| crystal | system | theory | vacuum work function [eV] |
|---|---|---|---|
| IrTe2 | (100) film, about 10 Å thick | WC | 4.76 |